DFT results

At the r2SCAN meta-GGA level, Na3Hg6Sn4F23 (C2) shows a net spin moment of 0.0 μB per atom.
According to r2SCAN meta-GGA, HfReSi (P-62m) has a net spin moment of 0.0 μB per atom.
According to r2SCAN meta-GGA, CaAl2ThO6 (P21/m) has a net spin moment of 0.0 μB per atom.
At the r2SCAN meta-GGA level, ytterbium nickel borocarbide (I4/mmm) shows a net spin moment of 0.0 μB per atom.